- monoclinic Mg$_6$Bi$_3$As [#8]: LDA (remark: doubtful: it includes the strain energy of another functional's geometry) ΔE$_{mix}$ vs. P$\bar{3}$m1 Mg$_3$Bi$_2$ and P$\bar{3}$m1 Mg$_3$As$_2$ 25.55 meV per atom
- perovskite CsCdF3, +1% biaxial strain in the (001) plane: r²SCAN elastic strain energy 1.089 meV per atom, avg. in-plane stress (+ = tension) 1.278 GPa
- Zn3HgTe4 [P-43m]: PET-OMAD-S (machine-learned potential) G$_{VRH}$ 19.76 GPa, Young's modulus (Voigt–Reuss–Hill average) 52.08 GPa, maximum zone-centre phonon frequency ω$_{max}$ of the modelled cell 179.4 cm^-1, ΔE$_{mix}$ vs. F$\bar{4}$3m ZnTe and F$\bar{4}$3m HgTe 9.675 meV per atom, Poisson's ratio from the Hill-averaged bulk and shear moduli 0.318, isotropic aggregate V$_P$ 3.408 km/s
- tetragonal InAlSb$_2$ [#115]: LDA volume 30.6 Å³/atom
- Cs3KI4 [Pm-3m]: PBEsol+D3 (remark: doubtful: it includes the strain energy of another functional's geometry) ΔE$_{mix}$ vs. Fm$\bar{3}$m KI and Fm$\bar{3}$m CsI 20.58 meV per atom
- wurtzite AlN [P63mc], at 5 GPa: PBE computed min. direct gap 4.394 eV; vs experiment: AlN (wurtzite, P63mc) at ambient pressure: band gap = 6.2 eV (298 K)
- AlIn3Sb4 [P-43m]: LDA ΔE$_{mix}$ vs. F$\bar{4}$3m AlSb and F$\bar{4}$3m InSb 5.681 meV per atom
- TiNbC2 [P4/mmm], 1 + 1 superlattice: PBE+SOC electronic density of states near the Fermi level (within about 0.4 eV) 0.315 states/eV per atom
- monoclinic Ba$_3$SrN$_2$Br$_2$ [#6]: PBEsol (remark: doubtful) low-frequency dielectric constant 32.0
- Ta3Ru2W [P4/mmm]: LDA computed electronic band gap 0.00 eV
- tetragonal Co$_2$ZrSi$_2$ [#139], at 15 GPa: PBEsol (remark: without LO-TO splitting) highest Γ-point phonon frequency 577 cm^-1
- anti-CdI2-type Ag$_2$O: PBEsol bulk modulus B$_0$ 125 GPa
- InP, uniaxially strained by -1.5% along [111]: PBEsol a 5.859 Å, mass per unit volume 4.816 g cm⁻³, mean nearest-neighbour distance 2.528 Å, shortest P nearest-neighbour distance 2.528 Å, largest P–ligand distance in the first coordination shell 2.540 Å, average lateral strain 0.363 %; vs experiment: unstrained InP (F-43m): density = 4.787 g/cm³ (300 K); unstrained InP (zincblende, F-43m): a = 5.9 Å (298 K)
- tetragonal LaC$_2$ [#139], +1.2% equibiaxial strain in (001): r²SCAN product of resistivity and electron mean free path in the ab plane 15.57 10⁻¹⁶ Ω m², ρλ product along [001] 9.544 10⁻¹⁶ Ω m², elastic strain energy 3.156 meV per atom, avg. in-plane stress (+ = tension) 2.414 GPa
- cubic ZnO [#216], +3% equibiaxial strain in (111): PBEsol a 4.603 Å, mass per unit volume 5.553 g cm⁻³, mean nearest-neighbour distance 1.985 Å, shortest Zn nearest-neighbour distance 1.985 Å, largest Zn–ligand distance in the first coordination shell 1.998 Å, strain perpendicular to the (111) plane -2.646 %; vs experiment: unstrained ZnO (zinc blende, F-43m): a = 4.463 Å; unstrained ZnO (zincite, P63mc): density = 5.606 g/cm³
- tetragonal RuNiAl$_2$ [#123]: PET-OMat-S (machine-learned potential) volume 12.9 Å³/atom